Simulation summary

Within r2SCAN, tetragonal Ru3CoAl4 (I4/mmm) (+1% biaxial strain in the (110) plane) is found to have a density of states within about 0.2 eV of the Fermi energy of 0.610 states/eV per atom, a total energy per atom referenced to zero strain of 2.944 meV per atom and an average in-plane normal stress (+ tensile, − compressive) of 3.758 GPa.
Within r2SCAN, tetragonal LaZnGa3 (I-4m2) (+1.8% shear strain between [100] and [001]) is found to have a density of states within about 0.2 eV of the Fermi energy of 0.227 states/eV per atom, a total energy per atom referenced to zero strain of 0.010 meV per atom and a tangential stress of 0.417 GPa.
Within HSE06, trigonal Sc3TiSn2N2 (P3m1) (+1.6% biaxial strain in the (0001) plane) is found to have a density of states within about 0.2 eV of the Fermi energy of 0.332 states/eV per atom, a total energy per atom referenced to zero strain of 7.412 meV per atom and an average in-plane normal stress (+ tensile, − compressive) of 4.474 GPa.
In3GaS4Te2 (Cm) (at 1.5 GPa) was studied in PBEsol (remark: doubtful: the average over energy may be far from the value at the Fermi level itself, and can even change the other way), where its density of states within about 0.2 eV of the Fermi energy equals 0.081 states/eV per atom.
tetragonal ZnGa3 (P4/mmm) (+0.5% uniaxial strain along [110]) was studied in AM05, where its density of states within about 0.2 eV of the Fermi energy equals 0.397 states/eV per atom and its average Fermi velocity equals 11.84 10⁵ m/s.
hexagonal CaLa2Ag6 (P6/mmm) (-1.6% uniaxial strain along [11-20]) was studied in r²SCAN+SOC, where its density of states within about 0.2 eV of the Fermi energy equals 0.699 states/eV per atom.
Within r²SCAN+SOC, cubic Ca6Cd2N (Fm-3m) (+1% biaxial strain in the (111) plane, other dimensions held) is found to have a density of states within about 0.2 eV of the Fermi energy of 0.711 states/eV per atom.
Within HSE06, orthorhombic HfVNb2N2 (Amm2) is found to have a density of states within about 0.2 eV of the Fermi energy of 0.488 states/eV per atom.